When tantalum tin carbide (Ta3SnC2) (space group No. 194) is calculated with DFT (r2SCAN), the imaginary part of the interband dielectric function at 3 eV is 13 and the imaginary part of the interband dielectric function at 5 eV is 12. We ran DFT (r2SCAN) on Sr2MgPd4In3 (space group P-4m2) and found that its imaginary part of the interband dielectric function at 3 eV is 5.9 and its imaginary part of the interband dielectric function at 5 eV is 4.1.